Formula & Symmetry & System & Method & Remark & Substitutional energy [eV] \\
\hline
In4PAsSb2 & No. 38 & Te_As center, site fraction 1/4 & r2SCAN & doubtful & 0.3 \\
Sr2Zn5Sn3 & Cmm2 & Ba substituting for Sr (next to 4 Sn and 12 Zn), 1 in 6 & PBEsol & - & -0.1 \\
Ca3Ag3Ga & P-1 & Hg substituting for Ga, 1 in 4 & PBEsol & - & 0.0 \\
ZrSr2GeO6 & No. 225 & Sb_Ge center, site fraction 1/4 & LDA & doubtful: it includes the strain energy of another functional's geometry & 4.2 \\
Sn6GaBa2 & No. 225 & Ge_Ga center, site fraction 1/4 & SCAN+rVV10 & doubtful: it includes the strain energy of another functional's geometry & 0.3 \\
rock-salt GaTe & - & Fe_Ga center, site fraction 1/27 & LDA & doubtful: it includes the strain energy of another functional's geometry & 0.3 \\
CuLa3SiS7 & No. 173 & Se_S center (site 3 of 3), site fraction 1/28 & PBEsol & - & 0.5 \\
AlGa2P2As & No. 156 & S_P center (site 3 of 4), site fraction 1/12 & PET-OMAD-S (machine-learned potential) & - & -0.3 \\
rock-salt ScS & - & As_Sc center, site fraction 1/16 & LDA & doubtful: it includes the strain energy of another functional's geometry & 6.3 \\
K3Na2I5 & Immm & S substituting for I (next to 4 K and 2 Na), 1 in 15 & MACE-MPA-0 (machine-learned potential) & - & 1.8 \\
zircon-type VScO4 & - & S_O center, site fraction 1/24 & r²SCAN+rVV10 & - & 4.1 \\
Fe6B2Si & No. 71 & Os_Fe center (10-fold site), site fraction 1/24 & SOGGA & doubtful: it includes the strain energy of another functional's geometry & 0.7 \\
Ni14FeCr & No. 123 & Pd_Ni center (site 1 of 5), site fraction 1/28 & PET-OMat-S (machine-learned potential) & - & 0.2 \\
4M-YSeF & - & I_Se center (site 4 of 4), site fraction 1/16 & HSE06 & doubtful: it includes the strain energy of another functional's geometry & 2.3 \\
Ca2Ga2O5 & Ima2 & Hf substituting for Ga (4-fold site), 1 in 8 & LDA & doubtful: it includes the strain energy of another functional's geometry & -1.8 \\
antiperovskite Ca3SnO & Pm-3m & Te substituting for Sn, 1 in 7 & PET-MAD-S 1.6 (machine-learned potential) & - & -0.7 \\
B2 AlPd & - & Cd_Al center, site fraction 1/16 & PBEsol & - & 0.9 \\
CdSe & Fm-3m & Te substituting for Se, 1 in 27 & PBEsol & - & 0.6 \\
PtRhSi & No. 216 & Zn_Pt center, site fraction 1/8 & SG4 & - & 1.0 \\
RaSrHfSnO$_{6}$ & F$\bar{4}$3m & Y incorporated on the Ra sublattice, 1 in every 4 substituted & TM & doubtful: it includes the strain energy of another functional's geometry & 2.3 \\
ReUB3 & No. 194 & Zr_U center, site fraction 1/12 & PBEsol & - & -0.2 \\
4Hb-TaSe2 & - & Te_Se center (site 1 of 2), site fraction 1/24 & rev-vdW-DF2 & doubtful: it includes the strain energy of another functional's geometry & 0.9 \\
MgGeAs2 & I-42d & Mo substituting for Ge, 1 in 8 & LAK & doubtful: it includes the strain energy of another functional's geometry & 1.5 \\
Al4PtCa & No. 11 & Zn_Al center (4-fold site), site fraction 1/16 & PBEsol & - & 0.6 \\
LaSe2 & C2/m & As substituting for Se (next to 4 La and 1 Se), 1 in 16 & PBEsol+D3(BJ) & doubtful: it includes the strain energy of another functional's geometry & 1.8 \\
KGeTe3 & No. 2 & Ba_K center, site fraction 1/6 & rev-vdW-DF2 & doubtful: it includes the strain energy of another functional's geometry & -1.1 \\
In4Te2SeS & No. 160 & Bi_Te center (site 1 of 2), site fraction 1/8 & SevenNet-0+D3(BJ) (machine-learned potential) & - & 1.2 \\
HfAg2Cl6 & - & Zn_Ag center in a sheet, site fraction 1/8 & HSE06 & doubtful: it includes the strain energy of another functional's geometry & 0.7 \\
AgNi4La2Ge3 & No. 21 & Ga_Ge center (4-fold site), site fraction 1/9 & PBEsol & - & 0.4 \\
W2As3 & No. 12 & Co_W center (6-fold site), site fraction 1/12 & r²SCAN+rVV10 & doubtful: it includes the strain energy of another functional's geometry & 0.6 \\
Ca2MgSi2O7 & P-421m & Au substituting for Mg, 1 in 4 & PBEsol+D3(BJ) & doubtful: it includes the strain energy of another functional's geometry & 8.2 \\
RuSc6Te2 & No. 157 & Mo_Sc center (11-fold site), site fraction 1/18 & HSE06 & doubtful: the cells may differ in a second way, such as a distortion that only some of them made, so their differences needn't come from the stated change & 2.0 \\